Calculated properties

At the rev-vdW-DF2 level, an ordered monolayer of the thiol C12H10S (R-SH → RS* + ½ H2, R = biphenyl-4-yl) on bare Cu(111) (4.55 molecules per nm², 2 per cell) (remark: this kind of calculation missed its lab check; without the metal adatoms that real thiolates bind; such changes were mostly too negative) shows a work function difference (coated minus uncoated) of -1.41 eV.